Calculated properties

Within HSE06, one H2O molecule incorporated in a-Ga2O3 (intact or as two OH groups) (at a site beside a void where it rests at charge 0 as two hydroxyls, with O bonded to Ga at 1.93 Å, Ga at 2.07 Å, Ga at 2.23 Å, and O bonded to Ga at 1.98 Å, Ga at 2.05 Å, Fermi level at the conduction band minimum, against water vapour) (remark: a learned potential made the glass; not checked against measurements, and a related check on crystals missed; without dispersion; one site in one model) is found to have a defect formation energy, q = 0 of -0.70 eV. Within HISS, interstitial O in amorphous In-Ga-Zn oxide (In:Ga:Zn = 2:3:1) (at a site where it rests at charge 0 as a peroxide ion, with O bonded to Ga at 1.95 Å, In at 2.11 Å, and O bonded to Ga at 2.09 Å, In at 2.17 Å, In at 2.27 Å, Fermi level at the conduction band minimum, against ½O2) (remark: a learned potential made the glass; not checked against measurements, and a related check on crystals missed; one site in one model) is found to have a defect formation energy, q = 0 of 0.92 eV and a defect formation energy, q = -2 of -2.28 eV.